Simulation summary

Crystal  Space group  Functional  Mean atoms-in-molecules (AIM) basin volume for Mg [Å³]  Mean atoms-in-molecules (AIM) basin volume for Cu [Å³]  Mean atoms-in-molecules (AIM) basin volume for Ga [Å³]
Mg3Cu2Ga9  Immm, #71  r²SCAN  6.8  15.7  20.4